Calculated properties

| crystal | space group | case | theory | remark | result |
|---|---|---|---|---|---|
| beta-Si3N4 | P63/m | Al on Si's site next to O on N's site, on the N site with 3 Si neighbours at a mean 1.73 Å, net spin 0 μB at charge 0 and 1 μB at charge -1 | hybrid DFT (HSE06) | one charge is never the lowest (negative U); one vibration describes it poorly; from an extrapolated curve; such barriers missed their lab check, and real ones can be far lower | classical capture barrier from the configuration-coordinate curves (electron capture at charge 0) 0.86 eV; Marcus capture barrier (electron capture at charge 0) 0.48 eV; Marcus capture barrier (hole capture at charge -1) 0.58 eV |
| amorphous phase of In-Ga-Zn-O with 4:2:3 cation stoichiometry | - | In atom (bonded to 5 O; 3.99 Å from the defect) (the higher in coupling of 2 such) at an O vacancy with one H 2.2 Å away (charge -1; as H on metal; the missing O was bonded to 1 In, 1 Ga and 2 Zn; the metals nearest to the vacant site are Zn at 1.4 Å, Ga at 1.5 Å, Zn at 2.0 Å, In at 2.4 Å and Zn at 3.4 Å) | DFT (r2SCAN) | such values missed their lab check, which had only other elements; a learned potential made the glass; it may ionize in a larger cell; metals trap two of the electrons, and in HSE06 such forms are almost never as stable as charge +1 | quadrupole coupling C_Q of ¹¹⁵In 267 MHz; field-gradient asymmetry η 0.60 |